Simulation summary

Calculations on the band of the Mo-O stretch of O bonded to two Al and Mo (mixed with the skeletal bend at Al bonded to six O; one mode per cell) at the reacting site after the step O-H* + MoOCl4 → O-MoOCl3* + HCl on α-Al<sub>2</sub>O<sub>3</sub>(0001) (hydroxylated, bridging OH: 15.3 nm⁻²) (1.4 nm² cell) with rev-vdW-DF2 (remark: the product may have lower forms) yield a bond length averaged over the stretching bonds of 1.890 angstrom.

With rev-vdW-DF2, we obtain for the band of the bend of SiH bonded to two Ge and Si (2 modes per cell) at the reacting site after the step GeH4(g) → GeH3* + H* (at the two atoms of one dimer (bare Si and bare Si)) on clean Si0.5Ge0.5(001)-2×1 (2.5 nm² cell) (remark: the product may have lower forms) an intensity-weighted average harmonic wavenumber of 579 cm^-1.

Calculations on W(CH<sub>2</sub>)(CH<sub>3</sub>) adsorbed on the W(110) surface with optB88-vdW//rev-vdW-DF2 (remark: the same calculation in rev-vdW-DF2 missed its lab check) yield an energy of formation from W(s), CH<sub>4</sub>(g) and H<sub>2</sub>(g) of 1.47 eV.

With scalar-relativistic MP2, we obtain for an isolated pair of neutral B and Cr atoms (lowest electronic state found, relative to the separate atoms) (remark: not checked against measurements) an interaction potential at an internuclear distance of 1.4 Å of 0.518 eV, an interaction potential at an internuclear distance of 1.5 Å of 0.472 eV and an interaction potential at an internuclear distance of 1.6 Å of 0.463 eV.

Calculations on a vacuum-separated Hf<sub>0.5</sub>Zr<sub>0.5</sub>O<sub>2</sub> (110) slab containing 6 cation planes and constructed from the tetragonal structure (space group P42/nmc) (indexed on a 3.6 × 3.6 × 5.2 Å cell, Hf and Zr in alternate planes, with 2 NH3 taken up on each face per 26 Å² cell) with HSE06 on r2SCAN+rVV10 geometries (remark: not checked against measurements; it may have no barrier to the lower form; sensitive to the arrangement of H; only metastable) yield an absolute electrostatic potential energy difference between the vacuum regions on either side of the slab of 0.00 eV and a change in ionization potential relative to the bare film (from the bulk VBM, averaged over both surfaces) of -2.66 eV.

Calculations on (di-sec-butylamino)silane adsorbed on bare Cu(111) (coverage 1.14 per nm², intact) with r2SCAN+rVV10 (remark: this method missed its lab check) yield an adsorption energy, defined as E(adsorbate/surface) − E(surface) − E(free adsorbate) of -1.43 eV.

Calculations on the elementary step Ti(CH<sub>3</sub>CH(CH<sub>2</sub>)CH<sub>3</sub>)(CH<sub>3</sub>)Cl<sub>2</sub>* → Ti(CH<sub>3</sub>C(CH<sub>2</sub>)CH<sub>3</sub>)(CH<sub>3</sub>)Cl<sub>2</sub>* + H* over Al<sub>3</sub>Ti(110) with Al termination with harmonic transition-state theory on optB88-vdW//rev-vdW-DF2 (remark: the same calculation in rev-vdW-DF2 missed its lab check on barriers; further bonds break past the saddle) yield a log10 of the rate constant of the forward reaction in s⁻¹ at 200 °C of 4.4, a log10 of the rate constant of the forward reaction in s⁻¹ at 300 °C of 5.9, a log10 of the rate constant of the forward reaction in s⁻¹ at 400 °C of 7.0 and a lg(k<sub>rev</sub>/s⁻¹) at 300 °C, site-normalised, unit coverages of 9.0.

With PBEsol on rescaled r2SCAN geometries, we obtain for a freestanding NW (wire axis ∥ [100], D = 1.52 nm) of Nb (Im-3m, cubic) (33 atoms per repeat) (remark: this method missed its lab check on elements' work functions) a workfunction ϕ of 3.96 eV.

Calculations on the Rh(CO)(NO)⁻ + CO channel of dissociative attachment to Rh(CO)<sub>2</sub>(NO) in the gas phase with r2SCAN-D4//ωB97X-D3(BJ) (remark: not checked against measurements) yield a 0 K thermochemical limit for the reaction of 0.05 eV.

With DD-r2SCAN, we obtain for interstitial Hf (Hf<sub>i</sub>) in monoclinic HfO<sub>2</sub> (P2<sub>1</sub>/c, monoclinic) (in its lowest form at each charge) (remark: not checked against measurements) a defect relaxation volume in charge state +3 at E<sub>F</sub> = E<sub>VBM</sub> of 17.6 Å³ and a relaxation volume in charge state +3 with the Fermi level at the conduction band minimum of 21.4 Å³.

Calculations on a surface Si atom (bonded to 3 Si, and to Al of the adsorbate; 0.1 Å above the adsorbate-free surface's top heavy atom) beside the adsorbed product of the step Si-H* + AlEt3 → Si-AlEt2* + C2H6 on silicon (100) surface in the 2×1 reconstruction with one hydrogen atom bonded to each dimer atom (coverage 0.85 per nm²) with r2SCAN on r2SCAN+rVV10 geometries (remark: the product may have lower forms) yield a ground-state QTAIM charge of Si of -0.44 e and a q<sub>Bader</sub>(Si) with the core hole (hole charge included) of -1.55 e.

With RPBE//rev-vdW-DF2, we obtain for Ru(CO)<sub>2</sub>(ads) on CO-precovered Ru(0001) with a CO areal density of 7.9 × 10^14 cm⁻² (1.02 nm² cell) (remark: the same calculation in rev-vdW-DF2 missed its lab check on clean surfaces; an adsorbed state may be short-lived) an E<sub>f</sub> (vs. Ru(s), CH<sub>4</sub>(g), H<sub>2</sub>O(g), H<sub>2</sub>(g)) of 5.11 eV and a ΔE<sub>ads</sub> relative to the clean surface (positive = weaker adsorption) of 1.28 eV.

With r2SCAN meta-GGA, we obtain for W on Ge's site in rutile GeO2 (P42/mnm) (charge +2, atom: O with 1 W at 1.90 Å and 2 Ge at 1.95 to 1.98 Å, 1.9 Å from the defect) an O Bader charge q (ground state) of -1.19 e and a Bader charge difference Δq of O (defective minus pristine crystal) of 0.10 e.

Calculations on the gas-phase reaction Si(nPr)F3 → SiHF3 + propene with ωB97M(2)//PBE0-D3(BJ) (remark: not checked against measurements) yield a ΔH‡ (298 K), one step of 334.7 kJ mol⁻¹.

Calculations on the aqueous equilibrium C10H16N2O8 ⇌ C10H15N2O8⁻ + H⁺ (ligand, in any protonation state: ethylenediaminetetraacetate) with ωB97M-V/SMD//B3LYP-D4 with 12 explicit outer waters (remark: the method's mean absolute error on like measurements is 1.1 log units) yield a pKa (25 °C) of 0.4 and a standard reaction free energy ΔG° at 25 °C of 2.4 kJ mol⁻¹.

Calculations on an intermediate species in the formation of MoH(O)(BH<sub>2</sub>O)I<sub>2</sub> from MoO<sub>2</sub>I<sub>2</sub> and BH<sub>3</sub> by gas-phase addition (singlet, with both the old and the new bonds) with PW6B95-D3(BJ)//ωB97X-D3(BJ) (remark: not checked against measurements) yield an enthalpy change from the free reactants at 298 K of -95.7 kJ mol⁻¹.

With RPBE, we obtain for solute Zn at a Σ = 3 (110) twist boundary in BCC Mo (one solute atom per 0.84 nm²) (remark: the same calculation in r2SCAN missed its lab check) a segregation energy at the most stable site, relative to a substitutional site in bulk Mo (negative = favorable segregation) of -0.12 eV.

Calculations on NF3 adsorbed on TiN(111), with a full layer of NH in the places of the next N (coverage 1.08 per nm², reacted: split into NHF2 (with H from the surface, unbound) and F (on Ti), 1 F-N bond opened) with rev-vdW-DF2 (remark: not checked against measurements; an idealized termination; other products may be lower) yield an E<sub>ads</sub> for reactive adsorption from the gas phase (negative if exothermic) of -2.59 eV.

Calculations on wurtzite AlN with Be on 12.5% of the cation sites and Zr on 12.5% of the cation sites (stress-free, one quasi-random Al36Be6Zr6N48 cell) with r2SCAN meta-GGA (remark: linear only in small fields) yield a static dielectric constant in the c-plane, strain-clamped of 9.82 and a static relative permittivity ε<sub>r</sub> along c at constant strain of 16.02.

With r2SCAN with semicore states, we obtain for an In atom (bonded to 5 O at 2.06 to 2.17 Å) in amorphous In-Ga-Zn oxide (In:Ga:Zn = 3:1:2) (defect-free, quenched sample 6) (remark: such values missed their lab check, which had only other elements; a learned potential made the glass) a C_Q (e²qQ/h) of ¹¹⁵In of 122 MHz.

With LAK on r2SCAN geometries, we obtain for an O atom (bonded to 3 In and 1 Zn; 2.57 Å from the defect) at interstitial H (charge -1; as H on metal; nearest metals In at 1.8 Å, In at 1.9 Å, Zn at 2.2 Å, Zn at 2.9 Å and Zn at 3.2 Å) in amorphous multicomponent oxide with In, Ga and Zn cations in a mole ratio of 1:1:2 (remark: such values missed their lab check; a learned potential made the glass; usually not the lowest form at this charge; includes a lasting rearrangement of the glass) a ¹⁷O quadrupolar coupling constant C_Q of -1.75 MHz.

Calculations on an O atom (bonded to 2 In and 1 Ga at 1.88 to 2.16 Å) in amorphous indium gallium oxide with an atomic In:Ga ratio of 1:1 (defect-free, quenched sample 2) with r2SCAN meta-GGA (remark: such values missed their lab check; a learned potential made the glass) yield a ¹⁷O quadrupolar coupling constant C_Q of 4.02 MHz and a quadrupolar asymmetry of 0.20.

Calculations on the gas-phase reaction SiClF3 → SiF3 + Cl with RPBE//PBE0-D3(BJ) yield a molar enthalpy of reaction at 298 K of 443.4 kJ mol⁻¹.

Calculations on InMe3 adsorbed on fluorinated rutile TiO2(110), with 5.2 terminal F and 5.2 bridging F per nm² (coverage 0.87 per nm², reacted: split into InCH3 (on F and O) and C2H6 (unbound), 2 In-C bonds opened and 1 C-C bond formed) with r2SCAN+rVV10 (remark: not checked against measurements; depends on the slab's thickness; the surface is metastable, as it has a lower form; other products may be lower) yield an E<sub>ads</sub> for reactive adsorption from the gas phase (negative if exothermic) of -3.47 eV.

Calculations on the gas-phase reaction NbF4(hmds) → NbF4 + hmds (hmds: bis(trimethylsilyl)amido) with PBE0-D3(BJ) (remark: not checked against measurements) yield a bond dissociation enthalpy (BDE) at 298 K of 370.8 kJ mol⁻¹ and an entropy of reaction, ΔS<sub>rxn</sub> (T = 298 K, P = 1 bar) of 231 J/(mol K).

Calculations on an In atom (bonded to 6 O at 2.08 to 2.30 Å) in amorphous indium zinc oxide with an atomic In:Zn ratio of 1:1 (defect-free, quenched sample 3) with HSE06 on r2SCAN geometries (remark: such values missed their lab check, which had only other elements; a learned potential made the glass) yield a C_Q (e²qQ/h) of ¹¹⁵In of -200 MHz.

Calculations on the CHC adlayer on the Ni/Si-terminated NiSi(010) surface (b < a < c) (1.16 nm² cell) with rev-vdW-DF2 (remark: not checked against measurements; the surface itself rearranges; at best metastable in rev-vdW-DF2) yield a mean energy of formation per adsorbate from CH<sub>4</sub>(g) and H<sub>2</sub>(g) at 11.3 per nm² of 3.67 eV.

With HSE06 on r2SCAN+rVV10 geometries, we obtain for polar Pca2₁ orthorhombic Hf<sub>0.5</sub>Zr<sub>0.5</sub>O<sub>2</sub> ((101) film at +3% biaxial strain, one quasi-random Hf16Zr16O64 cell) (remark: not checked against measurements) a calculated band gap E<sub>g</sub> of 5.6 eV.

Calculations on the gas-phase reaction Ru(dmbd)(CO)3 → Ru(CO)3 + dmbd (dmbd: 2,3-dimethylbutadiene) with ωB97M-V//PBE0-D3(BJ) (remark: not checked against measurements) yield a molar enthalpy of reaction at 298 K of 279.1 kJ mol⁻¹.

With HSE06 on r2SCAN geometries, we obtain for an O atom (bonded to 1 Ga and 3 Zn; 2.88 Å from the defect) at interstitial H (charge -1; as H on metal; nearest metals Zn at 1.7 Å, Zn at 1.8 Å, Zn at 3.5 Å, Ga at 3.6 Å and In at 3.7 Å) in low-density amorphous InGaZnO<sub>4</sub> (5.24 g/cm³) (remark: such values missed their lab check; a learned potential made the glass; usually not the lowest form at this charge; includes a lasting rearrangement of the glass) a ¹⁷O quadrupolar coupling constant C_Q of 3.47 MHz.

With r2SCAN+rVV10, we obtain for the etch step *Ta + *OH + HF(g) → *Ta-F + H2O(g) (HF turning OH into H2O) on a-Ta<sub>2</sub>O<sub>5</sub> (4.7 OH/nm²) (at a site with one Ta that starts bonded to O at 1.88, O at 1.93, O at 1.98, O at 2.01, O at 2.02 and O at 2.14 Å, 1.27 nm² cell) (remark: not checked against measurements; a higher saddle may lie on the way; one patch of a glass that a learned potential made; the saddle covers only a later part of the step; the surface is metastable, as it has a lower form) an activation energy E<sub>a</sub> with respect to the adsorbed reactant state of 0.36 eV and a TS energy relative to isolated reactants of -0.56 eV.

Calculations on the band of the wag of NH2 bonded to Hf and Si (the lower in wavenumber of 2 such; one mode per cell) at the reacting site after the step N-H* + HfCl4 → N-HfCl3* + HCl on alpha-cristobalite SiO<sub>2</sub> (101) surface carrying 4.9 × 10¹⁴ NH<sub>2</sub>/cm² (1.6 nm² cell) with HSE06-D3(BJ) (remark: such values missed their lab check in r2SCAN+rVV10; one of several forms of this termination; the product may have lower forms) yield a harmonic vibrational frequency of 912 cm^-1.